DFT (r2SCAN) predicts that Th3P4 (thorium(IV) phosphide) (I-43d) has a shear modulus of 60 GPa and a Young's modulus of 153 GPa.